Calculated properties

- As2TeSe6 (space group C2/m): r²SCAN+rVV10 cell volume per atom 24.3 Å³ per atom
- ZnCa2AsN (space group P2_1/m), holes: r²SCAN + SOC (remark: The undoped crystal's own electrons and holes change the coefficient by 10 μV/K or more up to 10¹⁸ per cm³ at 900 K, and the second set's often at heavier doping and lower temperature too. Those values hang on the gap, and on giving electrons and holes the same relaxation time. r2SCAN usually makes a gap too narrow. HSE06 gives these bands a gap of 1.45 eV) Seebeck coefficient at 600 K and a carrier concentration of 1e+18 cm⁻³ 514 μV/K, Seebeck coefficient at 600 K and a carrier concentration of 1e+19 cm⁻³ 319 μV/K, Seebeck coefficient at 600 K and a carrier concentration of 1e+20 cm⁻³ 148 μV/K, Seebeck coefficient at 600 K and a carrier concentration of 1e+21 cm⁻³ 40 μV/K
- Pt5AgSi (space group P4/mmm): PBEsol + SOC electron–phonon coupling constant λ 0.28, partial λ of the lowest three phonon branches relative to λ_tot 29 %, superconducting T_c 0.00 K, T_c (anisotropic) 0.00 K, electronic specific heat coefficient γ including electron-phonon enhancement 13 mJ/(K² mol of formula units), density of states at the Fermi level for both spins 0.60 per eV per atom
- Ca2NAt (space group R-3m): r2SCAN meta-GGA average on-site IFC (Ca) 90 N/m, average on-site IFC (N) 88 N/m, average on-site IFC (At) 65 N/m
- KBe2BO3F2 (space group R32): r2SCAN meta-GGA largest component of the Pockels tensor 0.53 pm/V, maximum electro-optic figure of merit n³r 1.76 pm/V, maximum electro-optic figure of merit n³r/ε (ε along the field) 0.34 pm/V
- Ag2B2SeS3 (space group C2): r2SCAN meta-GGA (remark: signs depend on the cell's orientation) r41 -0.83 pm/V, r22 -0.07 pm/V
- VHfSrO5 (space group C2/c): r²SCAN+U and HSE06 strongest infrared line wavenumber 530 cm^-1, absolute infrared intensity of the most intense band 2047 km/mol, combined IR intensity of all vibrational modes 9304 km/mol, highest LO frequency of the IR-active modes 838 cm^-1
- columbite-type Nb2MgO6, holes: r²SCAN + SOC Seebeck coefficient at 300 K and a carrier concentration of 1e+18 cm⁻³ 724 μV/K, Seebeck coefficient at 300 K and a carrier concentration of 1e+19 cm⁻³ 526 μV/K, Seebeck coefficient at 300 K and a carrier concentration of 1e+20 cm⁻³ 334 μV/K, Seebeck coefficient at 300 K and a carrier concentration of 1e+21 cm⁻³ 167 μV/K